Computed values

With RPBE//rev-vdW-DF2, we obtain for Al(iPr-amd)(CH3)2 adsorbed on Co(0001) (iPr-amd: N,N'-diisopropylacetamidinate) (remark: the same calculation in rev-vdW-DF2 missed its lab check; some starts fell apart, so it may be short-lived) an adsorption energy (negative if bound) of 0.55 eV and a formation energy (against Al(s), CH4(g), NH3(g) and H2(g)) of 9.15 eV. Calculations on the recoil ejection of S from the surface of initially bare Cu(110), then modified (added S: 5.6 per nm²) (kick along the outward normal to the S atom, which has 5 S-Cu bonds to the surface and is outermost, 0.72 nm² cell at 0 K) with RPBE on r2SCAN geometries (remark: the same calculation in r2SCAN missed its lab check on differences between elements' cohesive energies) yield a frozen-atom removal energy (to take neutral S far away with every atom frozen) of 4.27 eV. With HSE06//r2SCAN+rVV10, we obtain for rearranged amorphous SiO<sub>2</sub> with free OH groups after adsorption of 5.5 HCl/nm² (1.45 nm² supercell) (remark: a rebuilt layer, which a real surface needn't reach; one patch of a glass that a learned potential made) a shift of the vacuum level from the unmodified surface (against the potential deep in the slab) of 0.78 eV. With r2SCAN+rVV10//rev-vdW-DF2, we obtain for OOH on Rh(111) with 11.9 preadsorbed O atoms per nm² (supercell area of 1.01 nm²) (remark: the same calculation in rev-vdW-DF2 missed its lab check on clean surfaces; the layer rearranges into a higher form than its reference, and a lower one may exist; an adsorbed state may be short-lived; a bond is so stretched that an adsorbate may be little more than its pieces; includes a transfer of charge that depends on the cell, and is probably overstated; the slab's lower magnetic state isn't used) a change in adsorption energy from the clean surface (positive if weaker) of 0.69 eV.